{"formula": "fluorine-passivated Si(100)-2×1 surface with one fluorine atom on each dimer atom", "case": "etch step (*Si)2(*SiF)SiF + HF(g) → (*Si)(*SiF)SiF2 + *SiH (HF breaking the Si-Si back bond; biaxially strained by -2%), simulation cell of 1.14 nm²", "xc": "HSE06-D3(BJ)//r²SCAN+rVV10", "remark": "not checked against measurements", "adsorption energy before reaction (negative if bound) [eV]": -0.31, "reaction energy (from the separated reactants to the product) [eV]": -0.49}
{"formula": "amorphous SiO2 with 4.1 F per nm²", "case": "etch step (*O)SiF3 + H2O(g) → *OH + SiF3(OH)(g) (H2O breaking the last Si-O back bond; once the site has reacted with 1 HF), at the Si that starts bonded to F at 1.56, F at 1.57, F at 1.57 and O at 1.61 Å, whose 1.61 Å bond breaks, 1.45 nm² cell", "xc": "HSE06-D3(BJ)//r²SCAN+rVV10 with a CCSD(T) cluster correction", "remark": "not checked against measurements; one patch of a glass that a learned potential made; one site of one small amorphous model; the surface is metastable, as it has a lower form", "adsorption energy before reaction (negative if bound) [eV]": -0.27, "reaction energy (from the separated reactants to the separated products) [eV]": 0.16, "reaction energy (from the separated reactants to the adsorbed products, before desorption) [eV]": -0.48, "desorption energy of the gaseous product [eV]": 0.64}